First-principles data

tantalum vanadium carbide TaV$_2$C$_2$ (space group R-3m) / vdW-DF3-opt1 / volume: 11.0 Å3/atom